r2SCAN meta-GGA predicts that KSn [I41/acd] (temperature: 600, carriers: holes, doping: 19) has a p-type power factor anisotropy at 600 K (AMSET, best-axis peak over worst-axis value at the same doping) of 2.9, a figure of merit zT at 600 K and optimal hole doping, using an assumed value of κl of 0.13, a valence-band deformation potential of 0.6 eV, an ε_inf specified in the AMSET settings of 8.8, an εs (AMSET input) of 13.2 and an effective polar-mode energy Epo of 13 meV.